Computed values

MgMn₄Se₂Te₃ (#119), spin-polarized, FM; TM; largest single-site spin moment (m_max) 4.413 Bohr magnetons
oxammite (C₂H₁₀N₂O₅), biaxially strained by +2.4% in the (100) plane; HLE17; calculated E_g^dir 4.145 eV
CrSn₂O₆ (#136), uniaxial [110] strain of -2.4%; GGA-PBEsol; magnetic moment 0.22 Bohr magnetons per atom
PrRhNiGeSb (#129); GGA-PBEsol; reflectivity at 589 nm 53.60 %; real part of the complex refractive index at 589 nm 2.841; absorption index k at 589 nm 3.121; real part of the complex refractive index at 193 nm 1.917; absorption index k at 193 nm 1.943